{"compound": "MoW₂Nb (010) surface", "space_group": "Immm", "system": "6.7 Å thick", "method": "DFT-PBEsol", "density of states within about 0.2 eV of the Fermi level [states/eV per atom]": 1.006}
{"compound": "CrB-type vanadium monoboride (100) surface", "space_group": "Cmcm", "system": "7.5 Å thick", "method": "SCAN+rVV10", "density of states within about 0.2 eV of the Fermi level [states/eV per atom]": 0.683}
{"compound": "Ir4RhAl5", "space_group": "P4/mmm", "system": "(110) surface, 6.3 Å film", "method": "rMS-RPBEl", "remark": "doubtful", "density of states within about 0.2 eV of the Fermi level [states/eV per atom]": 0.465}
{"compound": "alpha-tantalum (311) surface", "system": "5.4 Å thick", "method": "DFT-PBEsol", "density of states within about 0.2 eV of the Fermi level [states/eV per atom]": 1.452}
{"compound": "Ni₄Nb (001) surface", "space_group": "Imma", "system": "12.2 Å thick", "method": "DFT (r2SCAN)", "density of states within about 0.2 eV of the Fermi level [states/eV per atom]": 0.749}
{"compound": "ZrTa2WC4", "space_group": "I-4m2", "system": "(100) surface, 11.2 Å film", "method": "BEEF-vdW", "density of states within about 0.2 eV of the Fermi level [states/eV per atom]": 0.332}
{"compound": "Ni₄Rh (110) surface", "space_group": "I4/mmm", "system": "3.6 Å thick", "method": "DFT-PBEsol", "density of states within about 0.2 eV of the Fermi level [states/eV per atom]": 1.883, "spin polarisation near the Fermi level [%]": -55.80, "largest spin moment on one atom [μB]": 0.916}
{"compound": "Cu₂ScCaGe₂", "space_group": "P3̄m1", "method": "vdW-DF3-opt1", "density of states within about 0.2 eV of the Fermi level [states/eV per atom]": 0.420}